Computed values

Within AMSET in r2SCAN with spin-orbit coupling, GaGeSe (R-3m) (temperature: 300, carriers: electrons, doping: 19) is found to have an AMSET-calculated electron mobility μ_e at room temperature of 1027 cm²/(V s), a Seebeck coefficient calculated with AMSET at room temperature and an electron concentration of 10¹⁹ cm⁻³ of -95 μV K⁻¹ and a maximum n-type power factor at room temperature (AMSET) of 8.8 μW/(cm K²).
Within AMSET in r2SCAN with spin-orbit coupling, TlAg6Cu6Al11S24 (C2) (temperature: 300, carriers: electrons, doping: 19) is found to have an AMSET-calculated electron mobility μ_e at room temperature of 52 cm²/(V s), a Seebeck coefficient calculated with AMSET at room temperature and an electron concentration of 10¹⁹ cm⁻³ of -205 μV K⁻¹ and a maximum n-type power factor at room temperature (AMSET) of 2.4 μW/(cm K²).